First-principles data

Task: estimate the r²SCAN result for Y6CdSi2S14 in P3, trigonal.
Answer: number of 4d electrons per yttrium atom in filled states 1.7, number of 4d electrons per cadmium atom in filled states 10, cadmium 4d band centre (filled states only, valence band top at zero) -7.78 eV, number of 3p electrons per silicon atom in filled states 2.2, number of 3p electrons per sulfur atom in filled states 4.8 and sulfur 3p band centre (filled states only, valence band top at zero) -2.27 eV

Q: What does r²SCAN give for BaPd3Si2 in P6/mmm, hexagonal?
A: The number of 5p electrons per barium atom in filled states is 6.0, the normalized first moment of the occupied Ba 5p projected density of states about E_F is -13.90 eV, the number of 4d electrons per palladium atom in filled states is 9.3, the normalized first moment of the occupied Pd 4d projected density of states about E_F is -3.83 eV, the number of 3p electrons per silicon atom in filled states is 3.0 and the normalized first moment of the occupied Si 3p projected density of states about E_F is -3.71 eV.